Calculated properties

With HSEsol, we obtain for triclinic PtPdCd2Sm4O12 in #2 (remark: 4f levels left out) a calculated least direct gap of 2.76 eV and a calculated band gap with spin-orbit coupling of 2.65 eV.
Calculations on NaOH·H$_2$O in Pbca with HSE06 yield a calculated least direct gap of 6.01 eV.
Calculations on BiCuSnO2S in P4/nmm with HSE06 yield a calculated least direct gap of 1.81 eV and a calculated band gap with spin-orbit coupling of 1.26 eV.
Calculations on hexagonal PtBaO3 in P6_3cm with HSE06 yield a calculated least direct gap of 3.76 eV.
With HSE06, we obtain for CsAlAs2Se5 in P1 a calculated least direct gap of 2.73 eV and a calculated band gap with spin-orbit coupling of 2.47 eV.
Calculations on RbLaO$_2$ in P6$_3$/mmc with HSE06 yield a calculated least direct gap of 5.03 eV.
Calculations on Rb$_2$CuAsSe$_4$ in I-4 with HSE06 yield a calculated least direct gap of 1.74 eV, a calculated band gap with spin-orbit coupling of 1.72 eV, a density of 4.27 g/cm³ and an energy above competing phases of 6 meV/atom.
Calculations on SrSn$_3$O$_7$ in P-1 with HSE06 yield a calculated least direct gap of 2.74 eV and a calculated band gap with spin-orbit coupling of 2.55 eV.